DFT results

NiCu [P6$_3$/mmc] | DFT-PBEsol | theoretical density 9.441 g/cm3 | average nearest-neighbor distance 2.467 Å | unit-cell parameter a 2.467 Å | c-axis lattice parameter 8.161 Å | Ni-site bond length averaged over the 12 nearest neighbours 2.477 Å
TiMoN [I4$_1$md] | DFT-PBE | theoretical density 7.166 g/cm3 | average nearest-neighbor distance 2.055 Å
ordered Nb$_{0.8}$Ta$_{0.2}$N [C2/m] | DFT-PBE | theoretical density 9.518 g/cm3 | average nearest-neighbor distance 2.172 Å | unit-cell parameter a 10.35 Å | cell parameter along the b axis 3.102 Å | c-axis lattice parameter 7.785 Å | conventional unit cell angle β 119.6 degrees
ZrBr [R$\bar{3}$m] | PBE+D3(BJ) | theoretical density 5.789 g/cm3 | average nearest-neighbor distance 2.762 Å | unit-cell parameter a 3.488 Å | c-axis lattice parameter 27.95 Å | Br-site bond length averaged over the 3 nearest neighbours 2.762 Å; vs expt.: a = 3.5 Å (rhombohedral)
Cd$_2$GeSiO$_6$ [R3] | DFT-PBE | theoretical density 6.183 g/cm3 | average nearest-neighbor distance 1.914 Å | unit-cell parameter a 5.072 Å | c-axis lattice parameter 15.24 Å | Cd-site bond length averaged over the 3 nearest neighbours 2.214 Å
Mg [R$\bar{3}$m] | DFT-PBE | theoretical density 1.761 g/cm3 | average nearest-neighbor distance 3.184 Å | unit-cell parameter a 3.184 Å | c-axis lattice parameter 23.50 Å | shortest Mg nearest-neighbor distance 3.184 Å; vs expt.: Mg (hex, P63/mmc): density 1.74 g/cm³
La2AlRuSe6 [P4/mmm] | DFT (LDA) | theoretical density 6.500 g/cm3 | average nearest-neighbor distance 2.594 Å | unit-cell parameter a 4.794 Å | c-axis lattice parameter 9.779 Å | Se-site bond length averaged over the 2 nearest neighbours 2.413 Å
InB$_3$N$_2$As$_2$ [R3m] | DFT-PBEsol | theoretical density 5.495 g/cm3 | average nearest-neighbor distance 1.768 Å | unit-cell parameter a 3.263 Å | c-axis lattice parameter 31.97 Å | In-site bond length averaged over the 3 nearest neighbours 2.104 Å
3C-SiC [F-43m] | DFT-r2SCAN | theoretical density 3.221 g/cm3 | average nearest-neighbor distance 1.886 Å | unit-cell parameter a 4.356 Å | shortest Si nearest-neighbor distance 1.886 Å; vs expt.: density 3.211 g/cm³ (3C), a = 4.37 Å (zincblende)
Sn$_6$ZnS$_7$ [I$\bar{4}$m2] | DFT (LDA) | theoretical density 4.567 g/cm3 | average nearest-neighbor distance 2.589 Å | unit-cell parameter a 3.747 Å | c-axis lattice parameter 51.89 Å | Sn-site bond length averaged over the 4 nearest neighbours 2.698 Å
ZrSSe [P6$_3$mc] | PBE+D3(BJ) | theoretical density 4.911 g/cm3 | average nearest-neighbor distance 2.610 Å | unit-cell parameter a 3.599 Å | Zr-site bond length averaged over the 6 nearest neighbours 2.636 Å
Rb$_2$AgInBr$_6$ [Fm$\bar{3}$m] | DFT-PBEsol | theoretical density 4.529 g/cm3 | average nearest-neighbor distance 2.921 Å | unit-cell parameter a 10.86 Å | Rb-site bond length averaged over the 12 nearest neighbours 3.839 Å
Ga$_3$Sb$_2$PAs$_4$ [R3m] | DFT-PBE | theoretical density 4.688 g/cm3 | average nearest-neighbor distance 2.527 Å | unit-cell parameter a 3.998 Å | c-axis lattice parameter 60.12 Å | Sb-site bond length averaged over the 4 nearest neighbours 2.929 Å
Bi8Se3Te [P3m1] | r2SCAN+D3(BJ) | theoretical density 8.865 g/cm3 | average nearest-neighbor distance 3.016 Å | unit-cell parameter a 4.266 Å | c-axis lattice parameter 24.20 Å | Te-site bond length averaged over the 6 nearest neighbours 3.296 Å
CaTl$_3$ [Pm$\bar{3}$m] | DFT-PBE | theoretical density 9.244 g/cm3 | average nearest-neighbor distance 3.462 Å | unit-cell parameter a 4.896 Å | Tl-site bond length averaged over the 12 nearest neighbours 3.462 Å; vs expt.: a = 4.804 Å (ordered Cu3Au type)
SnHf$_3$O$_8$ [P3m1] | DFT-PBEsol | theoretical density 3.665 g/cm3 | average nearest-neighbor distance 1.928 Å | unit-cell parameter a 6.306 Å | c-axis lattice parameter 10.29 Å | Hf-site bond length averaged over the 4 nearest neighbours 1.930 Å
ordered K$_{0.4}$Na$_{0.6}$I [I4/mmm] | DFT-PBEsol | theoretical density 3.493 g/cm3 | average nearest-neighbor distance 3.207 Å | unit-cell parameter a 4.745 Å | c-axis lattice parameter 33.02 Å | I-site bond length averaged over the 6 nearest neighbours 3.338 Å
hexagonal Laves phase TiFe$_2$ | DFT-PBE | theoretical density 6.931 g/cm3 | average nearest-neighbor distance 2.500 Å | unit-cell parameter a 4.769 Å | c-axis lattice parameter 7.761 Å | Ti-site bond length averaged over the 16 nearest neighbours 2.822 Å; vs expt.: a = 4.787, c = 7.815 Å (MgZn2 type, X-ray diffraction)
GaInNSb [R3m] | rVV10 | theoretical density 6.260 g/cm3 | average nearest-neighbor distance 2.263 Å | unit-cell parameter a 3.254 Å | c-axis lattice parameter 27.80 Å | mean distance between the In site and its first-shell neighbors 2.310 Å
NbSTe [P-6m2], P-6m2 order with 5% unlike pairs | PBE+D3(BJ) | theoretical density 6.423 g/cm3 | average nearest-neighbor distance 2.597 Å | unit-cell parameter a 3.447 Å | c-axis lattice parameter 25.38 Å
rock-salt TaC [Fm$\bar{3}$m], +1.5% uniaxial strain along [001] | DFT-PBEsol | theoretical density 14.44 g/cm3 | average nearest-neighbor distance 2.218 Å | shortest C nearest-neighbour distance 2.218 Å | longest center-to-vertex distance in the C coordination polyhedron 2.255 Å | mean strain normal to the load axis -0.165 %; vs expt.: unstrained TaC (face-centred cubic, Fm-3m): density 14.3 g/cm³
Ca$_3$NbO$_4$ [Pm$\bar{3}$m] | DFT-PBEsol | theoretical density 4.648 g/cm3 | average nearest-neighbor distance 2.313 Å | unit-cell parameter a 4.626 Å | Nb-site bond length averaged over the 6 nearest neighbours 2.313 Å
WIr2Al [Fm-3m] | DFT-PBEsol | theoretical density 16.84 g/cm3 | average nearest-neighbor distance 2.671 Å | unit-cell parameter a 6.169 Å | Ir-site bond length averaged over the 8 nearest neighbours 2.671 Å
Cu$_3$NbTe$_2$S$_2$ [Cmm2] | DFT-r2SCAN | theoretical density 5.327 g/cm3 | average nearest-neighbor distance 2.397 Å | unit-cell parameter a 7.960 Å | cell parameter along the b axis 8.292 Å | c-axis lattice parameter 5.695 Å | Te-site bond length averaged over the 4 nearest neighbours 2.624 Å
CaPb$_5$SnGeO$_2$ [Amm2] | DFT-PBEsol | theoretical density 9.007 g/cm3 | average nearest-neighbor distance 2.533 Å | unit-cell parameter a 5.092 Å | cell parameter along the b axis 9.180 Å | Pb-site bond length averaged over the 2 nearest neighbours 2.600 Å
Ga3Al3P5As [P3m1] | DFT-PBEsol | theoretical density 3.478 g/cm3 | average nearest-neighbor distance 2.370 Å | unit-cell parameter a 3.872 Å | c-axis lattice parameter 19.12 Å | Ga-site bond length averaged over the 4 nearest neighbours 2.378 Å
YBO$_3$ [Pm$\bar{3}$m] | DFT-PBEsol | theoretical density 6.001 g/cm3 | average nearest-neighbor distance 1.865 Å | unit-cell parameter a 3.445 Å | B-site bond length averaged over the 6 nearest neighbours 1.722 Å
ordered In$_{0.75}$Ga$_{0.25}$N [P3m1] | DFT-r2SCAN | theoretical density 6.715 g/cm3 | average nearest-neighbor distance 2.074 Å | unit-cell parameter a 3.455 Å | c-axis lattice parameter 11.25 Å | Ga-site bond length averaged over the 4 nearest neighbours 2.035 Å
AlPNAs [P$\bar{6}$m2] | PBE+D3(BJ) | theoretical density 3.763 g/cm3 | average nearest-neighbor distance 2.164 Å | unit-cell parameter a 3.748 Å | c-axis lattice parameter 5.328 Å | P-site bond length averaged over the 3 nearest neighbours 2.164 Å
HfZrSi$_2$O$_8$ [Amm2] | DFT-PBEsol | theoretical density 5.593 g/cm3 | average nearest-neighbor distance 1.860 Å | unit-cell parameter a 3.631 Å | cell parameter along the b axis 5.972 Å | c-axis lattice parameter 12.43 Å | Si-site bond length averaged over the 4 nearest neighbours 1.809 Å
Zn$_2$PBr [P3m1] | PBE+D3(BJ) | theoretical density 4.283 g/cm3 | average nearest-neighbor distance 2.365 Å | unit-cell parameter a 3.983 Å | c-axis lattice parameter 6.820 Å | P-site bond length averaged over the 4 nearest neighbours 2.292 Å
rock-salt ZrC [Fm-3m] | DFT-PBEsol | theoretical density 6.742 g/cm3 | average nearest-neighbor distance 2.334 Å | unit-cell parameter a 4.668 Å | Zr-site bond length averaged over the 6 nearest neighbours 2.334 Å; vs expt.: density 6.7 g/cm³ (theoretical density), a = 4.685 Å